Al₂MoO₆ (space group P4₂/mnm) by an independent-particle absorption spectrum (r2SCAN, shifted to G0W0's gap) -> calculated offset of the absorption edge above Eg 0.89 eV, birefringence at a wavelength of 589 nm 0.145, index of refraction at 589 nm 2.39
GeNiO₆Te (space group P4₂nm), gap: HSE06, wavelength: 413, thickness: 200 by an independent-particle absorption spectrum (r2SCAN+U, shifted to HSE06's gap) -> calculated offset of the absorption edge above Eg 0.77 eV, index of refraction at 413 nm 2.16, birefringence at a wavelength of 413 nm 0.059
ScSb3Te6 (space group R-3m) by an independent-particle absorption spectrum (r2SCAN, shifted to HSE06's gap) -> calculated offset of the absorption edge above Eg 0.36 eV, birefringence at a wavelength of 589 nm 1.559, index of refraction at 589 nm 5.84
AsSe₂ (space group C2) by an independent-particle absorption spectrum (r2SCAN, shifted to HSE06's gap) -> calculated offset of the absorption edge above Eg 0.14 eV, birefringence at a wavelength of 589 nm 0.989, index of refraction at 589 nm 3.87